First-principles data

| formula | system | functional | remark | result |
|---|---|---|---|---|
| (2×1) Si(100) with one iodine atom chemisorbed on each atom of the surface dimers | etch step (*Si)2(*SiI)SiI + H2O(g) → (*Si)2SiI(OH) + *SiHI (H2O breaking the Si-Si dimer bond), 1.18 nm² slab model | r2SCAN+rVV10 | includes the strain of a crowded layer | difference in outward supercell dipole between the transition state and the starting surface (TS minus surface) 0.07 e Å; Hirshfeld charge on the reacting O atom at the transition state -0.18 e; Hirshfeld charge on the reacting H atom at the transition state 0.02 e; μ_⊥(products adsorbed) − μ_⊥(initial surface) per cell, positive toward the vacuum 0.08 e Å |
| amorphous SiO₂ surface with 4.1 fluorine atoms per square nanometer | etch step (*O)2SiF2 + COF2(g) → (*O)SiF3 + *OCOF (COF2 breaking the Si-O back bond; once the site has reacted with 1 HF), Si center, neighbors before reaction F (1.56 Å), F (1.57 Å), O (1.60 Å) and O (1.60 Å), scission of the 1.60 Å bond, 1.45 nm² cell | r2SCAN+rVV10 | one patch of a glass that a learned potential made; one site of one small amorphous model; the surface is metastable, as it has a lower form | difference in outward supercell dipole between the transition state and the starting surface (TS minus surface) 0.12 e Å; μ_⊥(products adsorbed) − μ_⊥(initial surface) per cell, positive toward the vacuum -0.05 e Å |
| hydrogen-terminated germanium (111) with one Ge-H bond per top-layer atom | etch step (*Ge)GeCl3 → *GeCl + GeCl2(g) (GeCl2 leaving; once the site has reacted with 2 HCl), 1.25 nm² slab model | r2SCAN+rVV10 | - | difference in outward supercell dipole between the transition state and the starting surface (TS minus surface) -0.69 e Å; Hirshfeld charge on the reacting Cl atom at the transition state -0.19 e |